adsorbate-free Ge(100) with buckled Ge-Ge dimers in a p(2×2) arrangement, surface Ge atom (bonded to H and 3 Ge; 0.4 Å below the adsorbate-free surface's top heavy atom) beside the adsorbed product of the step NH3 → NH2* + H* (NH3 dissociates at a bond to H), adsorption density 0.78 nm⁻² | HSE06 ΔSCF on r²SCAN+rVV10 geometries (remark: a 3p hole stands in for the 3d one; the product may have lower forms) | Ge 3d5/2 core-level binding energy (CLBE, from the surface's pre-adsorption vacuum level, aligned to one measured peak) 33.98 eV | ΔEB(Ge 3d5/2) relative to the substrate line 0.16 eV